Simulation summary

MgHgSn2P4 in I-4, +1.6% uniaxial strain along [001], other dimensions held; MACE-MPA-0 (machine-learned potential) (remark: without LO-TO splitting); highest Γ-point phonon frequency: 335 cm^-1
Nb3CoMo4 in P4/mmm; PBEsol (remark: without LO-TO splitting); highest Γ-point phonon frequency: 251 cm^-1
HfAg2 in P6/mmm; HISS (remark: without LO-TO splitting); highest Γ-point phonon frequency: 183 cm^-1
Zn₂HgCdS₄ in P-42m, under +1.8% shear between [110] and [001]; r²SCAN (remark: without LO-TO splitting); highest Γ-point phonon frequency: 306 cm^-1
Sn₂ScLiO₆ in R3, +2.4% axial strain in the [0001] direction; HSE06 (remark: without LO-TO splitting); highest Γ-point phonon frequency: 706 cm^-1
ZrK₂Cl₂I₄ in C2/m; r²SCAN+D3(BJ)-ATM (remark: without LO-TO splitting); highest Γ-point phonon frequency: 317 cm^-1
Al₂NP in Pmm2; MACE-MPA-0 (machine-learned potential) (remark: without LO-TO splitting); highest Γ-point phonon frequency: 663 cm^-1
CaInSnH in P3m1; HSE06 (remark: doubtful; without LO-TO splitting); highest Γ-point phonon frequency: 1207 cm^-1
F in Cmce, 3 GPa; rVV10 (remark: without LO-TO splitting); highest Γ-point phonon frequency: 858 cm^-1
ZnMgTe₂ in I-42d, (110)-plane biaxial strain: -0.5%; PET-OMAD-S (machine-learned potential) (remark: without LO-TO splitting); highest Γ-point phonon frequency: 256 cm^-1
InAgMg₂Se₄ in I-42m, (100)-plane biaxial strain: -1.5%; r²SCAN (remark: without LO-TO splitting); highest Γ-point phonon frequency: 286 cm^-1
ZnCuTiMg in F-43m, ε_biax = +3% in the (110) plane, all other strains zero; PBEsol (remark: without LO-TO splitting); highest Γ-point phonon frequency: 278 cm^-1